Simulation summary

film of hexagonal MgTe (10-10) on orthorhombic Si$_{2}$CN$_{4}$ (100) by r2SCAN+rVV10 → work of separation 0.621 J/m², shortest distance across 2.10 Å, interface dipole 1.40 eV
monolayer MoTeSe stacked on monolayer MoSTe by r2SCAN+rVV10 → binding energy 17.9 meV/Å², spacing 3.71 Å, interface dipole 0.143 eV